Computed values

Q: What does PBE+D3(BJ) give for HfSSe3V (space group P3m1) (under uniaxial strain of +1% in the [11-20] direction)?
A: The unit cell dimension a is 3.528 Å, the lattice constant c is 11.69 Å, the volumetric mass density is 6.533 g cm⁻³, the mean nearest-neighbour distance is 2.533 Å, the smallest first-neighbour distance of hafnium is 2.509 Å and the longest Hf–X distance (X = first-shell neighbor) is 2.648 Å.